Calculated properties

formula, symmetry, case, theory, remark, highest phonon wavenumber at q = 0 (without LO–TO splitting) [1/cm]
cubic HfRuIrAl intermetallic, "F-43m, #216", -, HSE06, without LO-TO splitting, 284
trigonal AlSBr, "P3m1, #156", -, r2SCAN+D3(BJ), without LO-TO splitting, 439
cubic ScNi4Au intermetallic, "F-43m, #216", -, r²SCAN, without LO-TO splitting, 360
cubic molybdenum arsenide Mo3As, "Pm-3n, #223", with the lattice vectors of Nb3As, PET-OMat-S (machine-learned potential), without LO-TO splitting, 179
cubic Ru7Pd intermetallic, "Im-3m, #229", -, PET-OMat-S (machine-learned potential), without LO-TO splitting, 221
rhombohedral Cd3ZnSeTe3, "R3m, #160", -, r²SCAN, without LO-TO splitting, 188
TiZn, P4/nmm, -, PET-MAD-S 1.6 (machine-learned potential), without LO-TO splitting, 255
Cu3Au-type Ir3Nb, -, +1% axial strain in the [110] direction, PBEsol, without LO-TO splitting, 173
SrLiBi, P-6m2, -, AM05, without LO-TO splitting, 364
tetragonal Fr2AsOCl4F, "I4mm, #107", -2.4% axial strain in the [001] direction, PET-MAD-S 1.6 (machine-learned potential), without LO-TO splitting, 826
tetragonal Hg4PbSe4Te, "I-4m2, #119", -, MACE-MPA-0 (machine-learned potential), without LO-TO splitting, 146
orthorhombic Zn3CdSe3Te, "Pmm2, #25", +2.4% axial strain in the [010] direction, PBEsol, without LO-TO splitting, 215
orthorhombic Si3CSn2, "Imm2, #44", -1.5% equibiaxial strain in (100), PBEsol, without LO-TO splitting, 524
orthorhombic Y3PS2, "Immm, #71", -, LDA, without LO-TO splitting, 332
monoclinic Ag6AsPS8, "Pm, #6", -2.4% axial strain in the [100] direction, HSE06, without LO-TO splitting, 535
monoclinic Mo3S3Se2Te, "Cm, #8", -, GFN1-xTB (tight binding), doubtful: it relaxed to a cell whose proportions differ from the given one's by over 8%; without LO-TO splitting, 369
hcp Ru, -, -2% axial strain in the [1-100] direction, HSE06, without LO-TO splitting, 263
rhombohedral Sn3SeS5, "R3, #146", -2.25% axial strain in the [11-20] direction, rVV10, without LO-TO splitting, 310
rhombohedral yttrium chromium fluoride YCrF6, "R-3, #148", -4.5% equibiaxial strain in (0001), r²SCAN, without LO-TO splitting, 627
Ti3Ru, Immm, -1% biaxial strain in the (001) plane, PET-MAD-S 1.6 (machine-learned potential), without LO-TO splitting, 287
rhombohedral Sr2PdPt intermetallic, "R3m, #160", -, PET-MAD-S 1.6 (machine-learned potential), without LO-TO splitting, 177
cubic RuIr7 intermetallic, "Fm-3m, #225", -, PBEsol, without LO-TO splitting, 209
orthorhombic magnesium vanadium oxide MgVO3, "Cmcm, #63", -, HSE06, without LO-TO splitting, 1021
tetragonal TaNiTi2 intermetallic, "P4/mmm, #123", -, PET-OMat-S (machine-learned potential), without LO-TO splitting, 255